First-principles data

r2SCAN+rVV10 run on cubic CaO(100) on hexagonal ScAl3C3(10-10) finished: work of separation (WoS) = 1.30 J/m2, shortest nearest-neighbor distance across the interface = 1.84 Å, interface dipole Δ = -1.78 eV
r2SCAN+rVV10 run on cubic TiIr3(110) on orthorhombic CaZrO3(010), fit 2 (remark: this method failed a lab check: work of separation) finished: work of separation (WoS) = 2.13 J/m2
r2SCAN+rVV10 run on cubic CsF(100) on 1:2 ordered perovskite Ba3MgNb2O9(01-11) finished: work of separation (WoS) = 1.61 J/m2, shortest nearest-neighbor distance across the interface = 2.02 Å, interface dipole Δ = -2.30 eV
r2SCAN+rVV10 run on TiO2(110) [P4_2/mnm] on cubic SrZrO3(110), fit 2 finished: work of separation (WoS) = 1.25 J/m2, shortest nearest-neighbor distance across the interface = 1.73 Å, interface dipole Δ = 1.16 eV
r2SCAN+rVV10 run on cubic NaCl(100) on cubic SrTiO3(100), fit 2 finished: work of separation (WoS) = 0.384 J/m2, shortest nearest-neighbor distance across the interface = 2.57 Å, interface dipole Δ = -0.257 eV
r2SCAN+rVV10 run on spinel ZnRh2O4(110) on orthorhombic Zn2SnO4(010) [spinel (110)], fit 2 finished: work of separation (WoS) = 2.41 J/m2, shortest nearest-neighbor distance across the interface = 1.94 Å, interface dipole Δ = -0.701 eV
r2SCAN+rVV10 run on hexagonal Pm(0001) on antifluorite Li2O(111) (remark: this method failed a lab check: work of separation) finished: work of separation (WoS) = 0.440 J/m2
r2SCAN+rVV10 run on cubic ZnSe(110) on perovskite LaRhO3(001) finished: work of separation (WoS) = 1.59 J/m2, shortest nearest-neighbor distance across the interface = 2.00 Å, interface dipole Δ = 0.405 eV
r2SCAN+rVV10 run on orthorhombic GeSe(001) on cubic CeO2(110) finished: work of separation (WoS) = 0.736 J/m2, shortest nearest-neighbor distance across the interface = 1.74 Å, interface dipole Δ = 0.238 eV
r2SCAN+rVV10 run on cubic LaTe(100) on cubic LaSb(100) finished: work of separation (WoS) = 1.39 J/m2, shortest nearest-neighbor distance across the interface = 3.19 Å, interfacial contact potential = -1.11 eV
r2SCAN+rVV10 run on hexagonal MoS2(0001) on cubic CdTe(111)B finished: work of separation (WoS) = 0.343 J/m2, shortest nearest-neighbor distance across the interface = 2.98 Å, interface dipole Δ = -0.235 eV
r2SCAN+rVV10 run on cubic SrCl2(111) on cubic InP(111)B finished: work of separation (WoS) = 0.211 J/m2, shortest nearest-neighbor distance across the interface = 2.68 Å, interface dipole Δ = -1.11 eV